According to r²SCAN, K3W4O12 in Im-3m has an E_form of -2.34 eV/atom. At the HSEsol level, NaMg₁₆Zn₁₅Te₃₁F in Cm shows a net spin moment of 0.00 μB per atom.